DFT results

Within r2SCAN+U+rVV10, RbMgVCl6 (space group C2) is found to have a Curie Weiss temperature of -0.49 K.
NiSbF (space group #59) was studied in r2SCAN, where its Curie Weiss temperature equals 64 K.